Computed values

HSE06 predicts that rhombohedral GaAl$_{3}$BAs$_{5}$(11$\bar{2}$0) (#160) (5.8 Å thin film) has an electron affinity (EA) of 4.63 eV.

r2SCAN predicts that tetragonal EuHBr(100) (#129) (4.1 Å thin film) has an electron affinity (EA) of 2.73 eV.

HSE06 predicts that monoclinic Li$_{2}$NbO$_{3}$(010) (#12) (4.4 Å thin film) has an electron affinity (EA) of 1.89 eV.

PBEsol gives tetragonal In$_{2}$SnS(110) (#122) (4.4 Å thin film) an electron affinity (EA) of 3.71 eV.

PBEsol predicts that orthorhombic Cs$_{2}$Cu$_{2}$SSe(010) (#38) (5.4 Å thin film) has an electron affinity (EA) of 0.89 eV.

MS0 predicts that orthorhombic InGa$_{3}$AlP$_{5}$(100) (#44) (7.8 Å thin film) has an electron affinity (EA) of 4.09 eV.

HSE06 gives monoclinic Ag$_{2}$HgGeSSe$_{3}$(010) (#8) (4.1 Å thin film) an electron affinity (EA) of 3.61 eV.

PBEsol predicts that tetragonal Cs$_{2}$CdGeTe$_{4}$(100) (#121) (13.5 Å thin film) has an electron affinity (EA) of 4.12 eV.

HSE06 predicts that the (100) surface of BaHfWN4 (P21/m) (10.8 Å film) has an electron affinity (EA) of 2.98 eV.

LDA predicts that tetragonal Ba$_{2}$HfS$_{2}$Se$_{2}$(100) (#139) (12.3 Å thin film) has an electron affinity (EA) of 3.91 eV.

PBEsol predicts that monoclinic In$_{6}$P$_{5}$As(100) (#5) (18.8 Å thin film) has an electron affinity (EA) of 4.32 eV.

Measurements on CsK2Sb (Fm-3m) find an electron affinity of 1.1 eV. r2SCAN predicts that cubic CsK$_{2}$Sb(110) (#225) (6.0 Å thin film) has an electron affinity (EA) of 1.58 eV.

PBEsol gives the (010) surface of CuPS (Pnma) (3.5 Å film) an electron affinity (EA) of 4.04 eV.

MS-PBEl predicts that a 2D sheet of monoclinic W$_{2}$SnS$_{5}$Te (#8) (2-layer stack) (remark: doubtful) has an electron affinity (EA) of 5.31 eV.

HSE06 predicts that the (001) surface of KLiO (Cmce) (6.4 Å film) has an electron affinity (EA) of 1.47 eV.

HSE06 predicts that orthorhombic BaZnOS(100) (#29) (12.5 Å thin film) has an electron affinity (EA) of 1.73 eV.